At the r2SCAN meta-GGA level, an Y atom dissolved interstitially in amorphous Hf41Si11N48 (largest interstitial voids as initial sites, relaxed, arithmetic mean over sites) (remark: a learned potential made the glass) shows a Bader charge of Y (at the easiest hop's saddle) of 1.79 e, a Bader volume of Y (at the easiest hop's saddle) of 14.1 Å³, a magnetic moment of Y (at the easiest hop's saddle) of 0 μB and a distance from Y to its nearest atom (at the easiest hop's saddle) of 2.25 Å.

According to TASK, an O vacancy with added NH near the a-La2O3/a-SiO2 interface (d_int = 0.5 Å (in a-La2O3, from interface #1)) (remark: one site in one model; shallow levels aren't counted; the passivant doesn't stay bonded at the defect; includes a wider rearrangement of the stack; its depth differs with its charge) has a stable charge with the Fermi level at the VBM of amorphous La2O3 of 5 e and a stable charge with the Fermi level at the CBM of amorphous La2O3 of -2 e.

At the PBEsol on HSE06 geometries level, a Mg-on-Ga substitution complexed with a Mn-on-Ga substitution in hexagonal GaN (charge +1, spin 1, about Cs symmetry, nucleus: Ga with 4 N at 1.93 to 2.02 Å, 3.2 Å from the atom with the most spin, mean of 2 alike) shows a quadrupole coupling eQVzz/h of ⁶⁹Ga of 25.9 MHz and a net spin on the atom (in its Voronoi cell) of 0.012 electrons.

According to HISS, Au on Si's site next to interstitial vanadium (V, which isn't a vacancy) in diamond cubic Si [Fd-3m] (net spin 2 μB at charge +2 and 1 μB at charge +1) (remark: may be a broken-symmetry spin state; such values missed their lab check) has an emission width at 0 K (electron capture at charge +2) of 0.12 eV.